Calculated properties

Crystal, System, Method, Remark, Result
non-crystalline InGaZnO4, "Ga atom (bonded to 4 O; 3.60 Å from the defect) at an O vacancy holding one H (charge -1; as H on metal; the missing O was bonded to 1 Ga and 3 Zn; nearest metals Zn at 1.8 Å, Zn at 1.9 Å, Zn at 2.0 Å, Ga at 3.0 Å and In at 3.3 Å)", r²SCAN, "such values missed their lab check; a learned potential made the glass; it may ionize in a larger cell; metals trap two of the electrons, and in HSE06 such forms are almost never as stable as charge +1", ⁷¹Ga C_Q 18.6 MHz; electric-field-gradient (EFG) asymmetry η 0.60
non-crystalline Ga2O3, "Ga atom (bonded to 6 O at 1.91 to 2.30 Å), quenched sample no. 3, free of defects", HSE06 on r²SCAN geometries, such values missed their lab check; a learned potential made the glass, ⁷¹Ga C_Q 21.1 MHz
amorphous InGaZnO_x (In/Ga/Zn molar ratio 1/3/2), "Ga atom (bonded to 4 O; 3.13 Å from the defect) at interstitial H (charge -1; as a hydroxyl; nearest metals Ga at 2.4 Å, Zn at 2.6 Å, In at 3.0 Å, Ga at 3.1 Å and Zn at 3.3 Å)", r²SCAN, "such values missed their lab check; a learned potential made the glass; metals trap two of the electrons, and in HSE06 such forms are almost never as stable as charge +1; includes a lasting rearrangement of the glass", ⁷¹Ga C_Q 9.6 MHz; electric-field-gradient (EFG) asymmetry η 0.67
amorphous InGaZnO_x (In/Ga/Zn molar ratio 2/1/1), "Ga atom (bonded to 4 O at 1.82 to 1.90 Å), quenched sample no. 5, free of defects", LAK on r²SCAN geometries, such values missed their lab check; a learned potential made the glass, ⁷¹Ga C_Q 19.9 MHz
amorphous InGaZnO_x (In/Ga/Zn molar ratio 1/2/1), "Ga atom (bonded to 5 O; 4.00 Å from the defect) at interstitial H (charge +1; as a hydroxyl; nearest metals Ga at 2.3 Å, Zn at 2.4 Å, Ga at 2.5 Å, Zn at 2.7 Å and Ga at 2.9 Å)", HSE06 on r²SCAN geometries, such values missed their lab check; a learned potential made the glass, ⁷¹Ga C_Q 13.1 MHz
amorphous InGaZnO_x (In/Ga/Zn molar ratio 4/2/3), "Ga atom (bonded to 5 O; to 4 O without the defect; 3.23 Å from the defect) at an O vacancy holding one H (charge -1; as H on metal; the missing O was bonded to 3 In and 1 Zn; nearest metals In at 2.2 Å, In at 2.2 Å, Zn at 2.3 Å, In at 2.3 Å and Ga at 3.2 Å)", LAK on r²SCAN geometries, "such values missed their lab check; a learned potential made the glass; it may ionize in a larger cell; metals trap two of the electrons, and in HSE06 such forms are almost never as stable as charge +1", ⁷¹Ga C_Q 17.6 MHz
a-GaZnO (Ga:Zn = 5:1), "Ga atom (bonded to 5 O; 3.53 Å from the defect) at an O vacancy holding one H (charge -1; as H on metal; the missing O was bonded to 3 Ga; nearest metals Ga at 1.3 Å, Ga at 2.0 Å, Ga at 2.4 Å, Ga at 3.0 Å and Ga at 3.5 Å)", r²SCAN, "such values missed their lab check; a learned potential made the glass; metals trap two of the electrons, and in HSE06 such forms are almost never as stable as charge +1", ⁷¹Ga C_Q 11.8 MHz; electric-field-gradient (EFG) asymmetry η 0.81
a-InGaO (In:Ga = 1:1), "Ga atom (bonded to 5 O at 1.87 to 1.99 Å), quenched sample no. 3, free of defects", r²SCAN, such values missed their lab check; a learned potential made the glass, ⁷¹Ga C_Q 11.1 MHz; electric-field-gradient (EFG) asymmetry η 0.46
amorphous In-Ga-Zn oxide (In:Ga:Zn = 4:1:1), "Ga atom (bonded to 4 O at 1.83 to 1.92 Å), defect-free, quenched sample 4", HSE06 on r²SCAN geometries, such values missed their lab check; a learned potential made the glass, ⁷¹Ga C_Q 28.3 MHz